formula	case	theory	remark	result
single-atom O adsorbate on the Ru(0001) facet	-	rev-vdW-DF2	-	nearest surface Ru distance from adsorbate O 1.99 Å
H2O2 adsorbed on bare RuAl(110)	coverage 1.00 per nm², intact	r2SCAN+rVV10	at best metastable, as a reacted form is lower in r2SCAN+rVV10	minimum O-Ru distance between adsorbate O and surface Ru 2.22 Å; largest-magnitude change in O-O bond length on adsorption (signed) 0.024 Å; largest change in d(O–H) from the free to the adsorbed molecule 0.018 Å